First-principles data

formula & symmetry & functional & result \\
\hline
Ta$_{2}$O$_{9}$S$_{2}$ & P2$_{1}$/c, no. 14 & r2SCAN & heat of formation -2.2 eV atom⁻¹ \\
ReV$_{2}$Si & Ama2, no. 40 & r2SCAN & average Bader volume of V 9.8 Å^3; average Bader volume of Re 17.9 Å^3; average Bader volume of Si 14.4 Å^3 \\
ZrTi2N4 & Cmcm & r2SCAN & ε$_{2}$ at 3 eV excluding the intraband (Drude) term 15; ε$_{2}$ at 5 eV excluding the intraband (Drude) term 9.1 \\
AuPt$_{4}$Ba$_{8}$ & Cm, no. 8 & r2SCAN & density of states at the Fermi level 0.48 per eV per atom \\
AgAs$_{2}$Br & P3m1, no. 156 & r²SCAN+rVV10 & cell volume per atom 24 Å³ per atom \\
Pt$_{3}$IrBa$_{2}$Ge$_{4}$ & P$\bar{4}$m2, no. 115 & r2SCAN & cell volume per atom 21 Å³ per atom \\
FeInZrSe₃ & No. 63 & r2SCAN & electric field gradient V$_{zz}$ at Fe 3.24 ×10²¹ V/m²; Fe-site field-gradient asymmetry parameter 0.16; electric field gradient V$_{zz}$ at In 1.69 ×10²¹ V/m²; In-site field-gradient asymmetry parameter 0.44; absolute value of eQV_zz/h at the indium nucleus 31.5 MHz; highest nuclear quadrupole resonance frequency of indium 5.17 MHz \\
BaPt3GeSb & Cmcm & r2SCAN & per-atom electron population of the occupied Ba(5p) states 6.0; centroid of the occupied Ba 5p PDOS (E$_{F}$ = 0) -13.98 eV; per-atom electron population of the occupied Pt(5d) states 9.2; centroid of the occupied Pt 5d PDOS (E$_{F}$ = 0) -3.26 eV; per-atom electron population of the occupied Ge(4s) states 1.5; centroid of the occupied Ge 4s PDOS (E$_{F}$ = 0) -9.63 eV \\